{"formula": "MgHgS2", "sg": "No. 26", "case": "(010)-oriented surface, 21.0 Å film", "xc": "rSCAN", "ionization potential (IP) [eV]": 6.52}
{"formula": "Cu2CrS4", "sg": "No. 121", "case": "two-dimensional (2D) nanosheet, 1 layer", "xc": "rVV10", "ionization potential (IP) [eV]": 5.51}
{"formula": "BaSr2Sc2O6", "sg": "No. 139", "case": "(101)-oriented surface, 8.0 Å film", "xc": "PBEsol", "ionization potential (IP) [eV]": 4.50}
{"formula": "Ag3PTe4", "sg": "No. 31", "case": "(100)-oriented surface, 13.0 Å film", "xc": "r2SCAN", "ionization potential (IP) [eV]": 4.64}
{"formula": "Y2CI2", "sg": "No. 164", "case": "two-dimensional (2D) nanosheet, 3 layers", "xc": "optB86b-vdW", "ionization potential (IP) [eV]": 5.20}
{"formula": "hexagonal zinc metatitanate", "case": "(10-11)-oriented surface, 12.5 Å film", "xc": "HISS", "ionization potential (IP) [eV]": 8.39}
{"formula": "ScZrTaO6", "sg": "No. 102", "case": "(100)-oriented surface, 7.2 Å film", "xc": "TM", "ionization potential (IP) [eV]": 7.53}
{"formula": "Ba2Se3", "sg": "No. 2", "case": "(010)-oriented surface, 14.7 Å film", "xc": "r²SCAN+SOC", "ionization potential (IP) [eV]": 3.65}
{"formula": "AgBSe2", "sg": "No. 122", "case": "(110)-oriented surface, 6.0 Å film", "xc": "r²SCAN+D3(BJ)-ATM", "ionization potential (IP) [eV]": 5.68}
{"formula": "Mo2S2SeTe", "sg": "Pm", "case": "sheet, 2 layers", "xc": "LDA", "remark": "doubtful", "ionization potential (IP) [eV]": 4.77}
{"formula": "ScGaN2", "sg": "No. 166", "case": "(10-10)-oriented surface, 5.4 Å film", "xc": "HSE06", "ionization potential (IP) [eV]": 3.96}
{"formula": "CaI2", "sg": "R-3m", "case": "sheet, 1 layer", "xc": "HSE06+D3", "ionization potential (IP) [eV]": 7.43}
{"formula": "Te2SeO7", "case": "vanadium-on-tellurium substitution in a sheet, 1 in 8", "xc": "HSE06", "ionization potential (IP) [eV]": 8.83}
{"formula": "Sr2ZnPBi", "sg": "No. 36", "case": "(110)-oriented surface, 8.5 Å film", "xc": "r2SCAN", "ionization potential (IP) [eV]": 2.64}
{"formula": "HfZrS2Se2", "sg": "No. 6", "case": "two-dimensional (2D) nanosheet, 1 layer", "xc": "r²SCAN+D3(BJ)", "remark": "doubtful", "ionization potential (IP) [eV]": 6.13}
{"formula": "Ca2CdSbBi", "sg": "No. 36", "case": "(100)-oriented surface, 9.3 Å film", "xc": "HSE06", "ionization potential (IP) [eV]": 4.13}
{"formula": "Li2SeI6", "sg": "No. 148", "case": "two-dimensional (2D) nanosheet, 3 layers", "xc": "HSE06+D3", "ionization potential (IP) [eV]": 6.95}
{"formula": "Pb3CdSeTe3", "sg": "Amm2", "case": "(010) surface, 17.6 Å film", "xc": "PBEsol", "ionization potential (IP) [eV]": 4.62}
{"formula": "nickel phosphorus triselenide (NiPSe3)", "sg": "No. 148", "case": "two-dimensional (2D) nanosheet, 1 layer", "xc": "HSE06+D3", "remark": "not the ground state", "ionization potential (IP) [eV]": 5.79}
{"formula": "dittmarite-type KH2NiPO5", "case": "(100)-oriented surface, 11.0 Å film", "xc": "PBEsol", "ionization potential (IP) [eV]": 4.91}
{"formula": "WMoSeTe3", "case": "two-dimensional (2D) nanosheet", "xc": "HISS+SOC", "remark": "doubtful", "ionization potential (IP) [eV]": 5.23}
{"formula": "MgInBr3", "sg": "Pnma", "case": "(010) surface, 7.8 Å film", "xc": "AM05", "ionization potential (IP) [eV]": 6.05}
{"formula": "PoHgSe2", "sg": "No. 12", "case": "two-dimensional (2D) nanosheet, 4 layers", "xc": "LDA", "ionization potential (IP) [eV]": 5.23}
{"formula": "Pt3NiO8", "case": "neutral Ni-on-Pt antisite in a sheet, 36-atom cell", "xc": "HSE06", "ionization potential (IP) [eV]": 8.56}